Computed values

With r2SCAN, we obtain for ZrSi₂GeO₈ [#2] a formation energy per atom of -2.74 eV per atom.
Calculations on Ti₂Pt₂SSe₇ [#156] with MACE-MPA-0 (machine-learned potential) (remark: doubtful: it includes the strain energy of another functional's geometry) yield a formation energy per atom of -0.73 eV per atom.
Calculations on Sc₂YAlN₄ [#8] with LDA (remark: doubtful: it includes the strain energy of another functional's geometry) yield a formation energy per atom of -2.01 eV per atom.
With PBEsol, we obtain for PtPdSi2 [Pmn21] a formation energy per atom of -0.69 eV per atom.
With LDA, we obtain for Sn₂PbSi₅ [#8] (remark: doubtful: it includes the strain energy of another functional's geometry) a formation energy per atom of 0.24 eV per atom.
With PET-OMAD-S (machine-learned potential), we obtain for Pb₂Zn₂SeTe₃ [#160] a formation energy per atom of -0.29 eV per atom.
Calculations on KHClF [#46] with PBEsol yield a formation energy per atom of -1.83 eV per atom.
With LDA, we obtain for Ni₂Ge [#194] a formation energy per atom of -0.35 eV per atom. As measured, Ni2Ge (Pnma) has a formation enthalpy of -110.1 kJ/mol.